{"formula": "4H-SiC", "sg": "No. 186", "case": "Ti–C complex (Ti_Si–C_i), 4H polytype, charge -1, spin 1/2, on the quasi-cubic site of Si, about Cs symmetry, nucleus: Si with 4 C at 1.85 to 1.90 Å, 2.89 Å from the atom with the most spin, mean of 2 alike", "xc": "DD-PBE0 on HSE06 geometries", "remark": "the isotropic part lacks core polarization", "isotropic HFCC of ²⁹Si [MHz]": -22.3, "²⁹Si dipolar hyperfine coupling T (A∥ = a_iso + 2T) [MHz]": -0.73}
{"formula": "diamond cubic Si", "sg": "Fd-3m", "case": "Au on Si's site next to interstitial Mn, charge +1, spin 3/2, about C3v symmetry, nucleus: Si with 4 Si at 2.34 to 2.42 Å and 1 Mn at 2.51 Å, 2.51 Å from the atom with the most spin, mean of 3 alike", "xc": "HSE", "remark": "may be spin-contaminated; sensitive to the k-mesh; the isotropic part lacks core polarization", "isotropic HFCC of ²⁹Si [MHz]": 2.36, "²⁹Si dipolar hyperfine coupling T (A∥ = a_iso + 2T) [MHz]": 1.79}